Calculated properties

diffusion of the B interstitial or interstitialcy along the Σ3 (111)[1-10] symmetric tilt grain boundary in diamond-cubic Si, charge +1 by HSE06 hybrid DFT (remark: not checked against measurements; no finite-size charge correction; not relaxed in its magnetic state) -> activation energy for migration along [1-10] 1.04 eV, activation energy for migration along [11-2] 1.04 eV, migration barrier along the easiest direction, referenced to bulk 0.28 eV
bare (10-10)-oriented GaN surface, ordered monolayer of the carboxylic acid C11H5F17O2 (R-COOH → RCOO* + H*, R = 1H,1H,2H,2H-perfluorodecyl, H* on a surface anion), 3.04 molecules per nm², 1 per cell by rev-vdW-DF2 -> total number of gauche linkages in the tails 0 per cell, avg. no. of bonds to substrate 2 per molecule, average O(molecule)–Ga(surface) bond distance 1.99 Å
the gas-phase protolysis Ni(CH2CHCH2)2 + PH3 → Ni(CH2CHCH2)(PH2) + CH3CHCH2 by ωB97X-D3(BJ) -> r_Ni–P (new bond in product 1) 2.14 Å, Ni-P Mayer BO (bond formed, product 1) 1.01, partial atomic charge (Hirshfeld) on Ni in product 1 0.11 e, distance between the newly bonded H and C atoms in the second product 1.10 Å, Mayer bond order of the new H-C bond in the second product 0.96
C on S's site beside C on S's site across the layer in free-standing monolayer 2H-MoS2 by r²SCAN+rVV10 (remark: such values missed their lab check) -> transition level ε(+1/0) measured from the VBM -0.23 eV, transition level ε(+1/0) measured down from the CBM 2.00 eV, defect level ε(+1/0) with respect to the vacuum level -6.39 eV, transition level ε(0/-1) measured from the VBM 0.93 eV, transition level ε(0/-1) measured down from the CBM 0.84 eV, defect level ε(0/-1) with respect to the vacuum level -5.23 eV
amorphous indium gallium zinc oxide with an atomic ratio of In:Ga:Zn = 3:1:1, Ga atom (bonded to 4 O; 3.91 Å from the defect) at interstitial H (charge -1; as a hydroxyl; nearest metals Ga at 2.4 Å, Ga at 2.4 Å, In at 3.0 Å, In at 3.0 Å and Zn at 3.3 Å) by LAK on r²SCAN geometries (remark: such values missed their lab check; a learned potential made the glass; metals trap two of the electrons, and in HSE06 such forms are almost never as stable as charge +1; includes a lasting rearrangement of the glass; the sign means little, as η is near 1) -> gallium-71 quadrupolar coupling C_Q 12.3 MHz
P42/nmc ZrO2 containing 3.12 cation% Mg, compensating O vacancies on 1.56% and further uncompensated O vacancies on 3.12% of the O sites, stress-free, one quasi-random Zr31MgO61 cell by r²SCAN+rVV10 (remark: not checked against measurements) -> shortest cell edge in the pseudocubic setting 5.074 Å, pseudocubic lattice parameter b_pc, with a_pc ≤ b_pc ≤ c_pc 5.074 Å, length of the longest pseudocubic cell edge 5.176 Å
fluorinated m-HfO2(-111) at a coverage of 18.3 F atoms nm⁻², Cl atom (bonded to Zr; one of 3 alike) of intact adsorbed ZrCl4, coverage 0.76 per nm² by HSE06 ΔSCF on r²SCAN+rVV10 geometries (remark: its lab check passed, but had no case like this; the surface is metastable, as it has a lower form; partly dissociated, with a bond stretched by over 18%) -> Cl 2p3/2 binding energy (referenced to the vacuum level of the adsorbate-free surface, calibrated to one measured line) 204.70 eV
Cu(dmap)2 + OH → Cu(CH3N(CH3)CH2C(CH3)O)(dmap) + H2O in the gas phase, dmap: 1-dimethylamino-2-propoxide by PW6B95-D3(BJ)//ωB97X-D3(BJ) (remark: the same calculation in ωB97M-V missed its lab check on activation energies; spin-contaminated) -> enthalpy of activation at 298 K (singlet pathway, from separated reactants) -55.2 kJ mol⁻¹